| formula | space group | case | method | ionization energy [eV] |
|---|---|---|---|---|
| In4GaAs5 (100) surface | No. 82 | 9.5 Å thick film | DFT (LDA) | 4.71 |